Computed values

crystal; system; theory; remark; electron binding energy of occupied level 1, numbered downward from the highest with degenerate levels taken together [eV]; electron binding energy of occupied level 2, numbered downward from the highest with degenerate levels taken together [eV]; electron binding energy of occupied level 3, numbered downward from the highest with degenerate levels taken together [eV]; electron binding energy of occupied level 4, numbered downward from the highest with degenerate levels taken together [eV]; electron binding energy of occupied level 5, numbered downward from the highest with degenerate levels taken together [eV]; electron binding energy of occupied level 6, numbered downward from the highest with degenerate levels taken together [eV]
gaseous TaF5(CO); name: carbonylpentafluorotantalum; G0W0@ωB97X-D3(BJ)//ωB97X-D3(BJ); not checked against measurements; 14.6; 15.0; 15.3; 15.9; 16.8; 17.3